DFT results

crystal & system & theory & remark & result \\
\hline
β-Si$_{3}$N$_{4}$ (0001) surface without adsorbates & surface N atom (bonded to 3 Si; 0.4 Å below the adsorbate-free surface's top heavy atom; N-Si 1.68 to 1.78 Å) beside reacted SF6 (split into F2S (on N) and 4 × F (on Si)), at a coverage of 0.67/nm² & HSE06 ΔSCF on r2SCAN+rVV10 geometries & its lab check passed, but had no case like this; the surface is metastable, as it has a lower form; other products may be lower & N 1s core ionization energy (relative to the vacuum level of the surface with no adsorbate, calibrated using one experimental peak) 403.25 eV; N 1s binding energy shift relative to the substrate peak 0.59 eV \\
hydroxylated monoclinic HfO$_{2}$(001) surface (7.6 bridging OH/nm²) & N atom (in C4H13HfN2O; bonded to 2 C and Hf; one of 2 alike) of the adsorbed product of the step O-Hf(NMe2)3* + H2O → O-Hf(NMe2)2(OH)* + HNMe2 (earlier: Hf(NMe2)4 binds at O-H and loses NMe2 as HNMe2), at a coverage of 0.95/nm² & HSE06 ΔSCF on r2SCAN+rVV10 geometries & its lab check passed, but had no case like this; the product may have lower forms & N 1s core ionization energy (relative to the vacuum level of the surface with no adsorbate, calibrated using one experimental peak) 402.50 eV \\